DFT results

1. cubic NbTa3C4 (space group #221): PBEsol DOS within ~0.4 eV of E_F 0.324 states/eV per atom, mixing energy relative to NbC and TaC in the Fm-3m structure -1.680 meV per atom
2. SnTe2 (space group C2/m), Bi substituting for Te, 1 in 16: rVV10 DOS within ~0.4 eV of E_F 0.638 states/eV per atom
3. orthorhombic SnIr2LaSb (space group #67), indium replacing tin, 1 in 6: PBEsol DOS within ~0.4 eV of E_F 0.623 states/eV per atom
4. L21 AlCu2Ti: LDA DOS within ~0.4 eV of E_F 0.464 states/eV per atom
5. VCu (space group Pmma): PBEsol DOS within ~0.4 eV of E_F 0.855 states/eV per atom
6. hexagonal Sn3Pd3Mg2 (space group #193), lead replacing magnesium, 1 in 8: r2SCAN+SOC DOS within ~0.4 eV of E_F 0.335 states/eV per atom
7. trigonal TaZrHfSe6 (space group #156), phosphorus replacing selenium (site 2 of 6), 1 in 24: r2SCAN DOS within ~0.4 eV of E_F 0.293 states/eV per atom
8. tetragonal Ge2C (space group #141), neutral native germanium interstitial, 30-atom cell: PBEsol DOS within ~0.4 eV of E_F 0.184 states/eV per atom
9. tetragonal Al2CuO4 (space group #141), manganese replacing copper, 1 in 4: r2SCAN DOS within ~0.4 eV of E_F 0.421 states/eV per atom, spin polarisation near the Fermi level -39.60 %, total magnetization of the cell 6.924 μB, highest spin moment of any atom 4.087 μB
10. cubic RuTaSr2O6 (space group #225), niobium replacing tantalum, 1 in 4: WC DOS within ~0.4 eV of E_F 0.370 states/eV per atom, spin polarisation near the Fermi level -34.49 %, total magnetization of the cell 3.522 μB, highest spin moment of any atom 0.662 μB
11. monoclinic Ti2Te5Se (space group #6): rev-vdW-DF2 DOS within ~0.4 eV of E_F 0.376 states/eV per atom, mixing energy relative to TiSe3 and TiTe3 in the P21/m structure -3.085 meV per atom
12. trigonal NbZr3HfS10 (space group #156): HSE06+D3(BJ) DOS within ~0.4 eV of E_F 0.145 states/eV per atom
13. Nb2Se3Te (space group P-6m2), As substituting for Te, 1 in 6: optB88-vdW DOS within ~0.4 eV of E_F 0.785 states/eV per atom
14. trigonal Ga2LaSi2 (space group #164): vdW-DF3-opt2 DOS within ~0.4 eV of E_F 0.407 states/eV per atom
15. VMoAs4 (space group Cm), Sn substituting for As (next to 3 As, 2 Mo and 1 V), 1 in 24: r2SCAN DOS within ~0.4 eV of E_F 0.416 states/eV per atom
16. hexagonal FeY6Sb2 (space group #189), silicon replacing antimony, 1 in 6: HSE12s (remark: doubtful: the cells may be in different spin or electronic states, so their differences needn't come from the stated change) DOS within ~0.4 eV of E_F 0.522 states/eV per atom, spin polarisation near the Fermi level 0.25 %, total magnetization of the cell 6.578 μB, highest spin moment of any atom 3.541 μB
17. rhombohedral AlZnCuBa (space group #160), neutral zinc-on-copper antisite, 32-atom cell: HSE06 DOS within ~0.4 eV of E_F 0.453 states/eV per atom
18. Au4Cu (space group C2/m): PBEsol DOS within ~0.4 eV of E_F 0.287 states/eV per atom
19. Ti2AlC MAX phase (space group P63/mmc), Cl substituting for C, 1 in 8: PBEsol DOS within ~0.4 eV of E_F 0.447 states/eV per atom
20. Ni2AuInSb (space group P3m1): r2SCAN DOS within ~0.4 eV of E_F 0.426 states/eV per atom
21. anti-CdI2-type Ti2O (space group P-3m1), N substituting for O, 11.1% N: PBEsol (remark: doubtful: the average over energy may be far from the value at the Fermi level itself, and can even change the other way) DOS within ~0.4 eV of E_F 0.460 states/eV per atom
22. cubic Cu5Sc (space group #216), neutral copper vacancy (16-fold site), 48-atom cell: PBEsol (remark: doubtful: a label or description may not fit the structure that was computed) DOS within ~0.4 eV of E_F 0.514 states/eV per atom
23. tetragonal Ta3B2 (space group #127): BEEF-vdW DOS within ~0.4 eV of E_F 0.289 states/eV per atom
24. trigonal AlAuLu (space group #157): r2SCAN DOS within ~0.4 eV of E_F 0.459 states/eV per atom
25. tetragonal SnZnCa2 (space group #123), neutral tin-on-zinc antisite, 32-atom cell: r2SCAN DOS within ~0.4 eV of E_F 0.401 states/eV per atom
26. trigonal InAuSb (space group #156): mBEEF DOS within ~0.4 eV of E_F 0.492 states/eV per atom
27. tetragonal Al2Zn2Ca (space group #129): LDA DOS within ~0.4 eV of E_F 0.340 states/eV per atom
28. rhombohedral CoLa (space group #166): MS-PBEl DOS within ~0.4 eV of E_F 1.451 states/eV per atom
29. rhombohedral Bi2AlGa (space group #160), neutral hydrogen at an interstitial site, 28-atom cell: HSE06 DOS within ~0.4 eV of E_F 0.107 states/eV per atom
30. cubic Nb4LaLi3O12 (space group #204), bismuth replacing niobium, 1 in 8: HSE12 DOS within ~0.4 eV of E_F 0.080 states/eV per atom
31. tetragonal Pt4IrSc5 (space group #123), neutral iridium vacancy, 40-atom cell: r2SCAN+D3(BJ) DOS within ~0.4 eV of E_F 0.585 states/eV per atom
32. LaNi2Al3 (space group P6/mmm): TM DOS within ~0.4 eV of E_F 0.654 states/eV per atom